Compound	Symmetry	System	Theory	Remark	Result
Mg₂HfZrN₄	P2/m, no. 10	point defect Ga_Mg (site 1 of 2), 1 in 8	HSE06	-	substitution energy 2.9 eV
Mg4La4N4SO3	Cm	-	PBEsol	-	volume 17 Å³ per atom
Ni3Al2AgCu9	Cm	-	r2SCAN	-	calculated band gap 0.0 eV
KCuS	Pnma, no. 62	point defect Ni_Cu, 1 in 8	LDA	doubtful: it includes the strain energy of another functional's geometry	substitution energy 0.9 eV
hexagonal gallium(III) sulfide	P6₁, no. 169	point defect I_S (site 3 of 3), 1 in 18	HSE06	doubtful: it includes the strain energy of another functional's geometry	substitution energy 2.0 eV
Ti₂V₂W₃	R3̄m, no. 166	-	PBEsol	-	elastic constant C33 301.9 GPa; elastic constant C44 72.41 GPa; Poisson's ratio (Hill average) 0.360; longitudinal speed of sound in a polycrystal 5.104 km/s; transverse speed of sound in a polycrystal 2.386 km/s; elastic Debye temperature 325.0 K
(110) LaNiCu₂ surface	P1̄, no. 2	12.1 Å film	r2SCAN	-	mean distance to the nearest neighbour 2.506 Å; distance between the film's outermost nuclei 10.25 Å; shortest distance between two atoms 2.392 Å
V₈Pd	I4/mmm, no. 139	-	r2SCAN	-	density of states within about 0.4 eV of the Fermi level 1.086 states/eV per atom